Computed values

crystal; space group; case; method; valence band maximum below the vacuum level [eV]
johannsenite (CaMnSi2O6); -; (110) slab, O termination above Mn, from the bulk band edges; r2SCAN+U; 5.9
triclinic Pb(AsF6)F (-131); P-1; half a plane of F termination above half a plane of As2F10, 2 F, Pb, Pb, half a plane of F and As2F10, from the bulk band edges; hybrid DFT (HSE06); 10.0
orthorhombic BaMg2Ti2O7 (100); Imm2; BaMg2Ti2O7 termination above BaMg2Ti2O7, from the bulk band edges; hybrid DFT (HSE06); 5.7
triclinic C20H26CoF8N4O10 (110); P-1; H (out of C2OH) termination above C (out of C2OH), 2 H (out of FH2), HN (out of H2N), CH (out of COH), C, OH (out of OFH), CN, half a plane of H and CF, from the bulk band edges; r2SCAN+rVV10; 4.0
pyrite FeS2 (100); Pa-3; S termination above Fe, from the bulk band edges; hybrid DFT (HSE06); 6.3
rhombohedral Mg3WO6 (01-12); R-3; MgO2 termination above Mg, from the bulk band edges; hybrid DFT (HSE06); 7.0
monoclinic CoP2 (100); P2_1/c; P termination above Co, from the bulk band edges; DFT (r2SCAN); 5.2
Ba2NbN3; C2/c; (010) surface, ending in 2 Ba over 2 N, 2 Ba and 2 N, from the bulk band edges; DFT (r2SCAN); 2.3
fergusonite GdTaO4 (11-1); C2/c; O termination above Gd, from the bulk band edges; hybrid DFT (HSE06); 6.6
zinc-blende BeSe; F-43m; (211) surface, ending in half a plane of BeSe over BeSe, from the bulk band edges; DFT (r2SCAN); 5.9
SrIr2P2; P3221; (0001) surface, ending in half a plane of Ir over P, from the bulk band edges; hybrid DFT (HSE06); 4.1
monoclinic Ca5Si2O8(CO3); P2_1/c; (100) slab, half a plane of Ca termination above O, O, C, 2 O, O, Ca, Si, Ca, 2 O, 2 O, Ca, Si, Ca, O, 2 O, C, O, O, 2 Ca and O, from the bulk band edges; DFT (r2SCAN); 4.2
triclinic V2P4S13 (001); P-1; S termination above S, from the bulk band edges; hybrid DFT (HSE06); 7.5
cubic NaBa4Sb3O12 (310); Im-3m; O (out of 3 O) termination above O, from the bulk band edges; DFT (r2SCAN); 5.5
hexagonal W3MoSe4S4 (0001); P-6m2; S termination above W, S, Se and W, from the bulk band edges; hybrid DFT (HSE06); 5.4
monoclinic LaY7O12 (110); C2/c; YO2 termination above Y2O2, YO2 and O, from the bulk band edges; hybrid DFT (HSE06); 5.8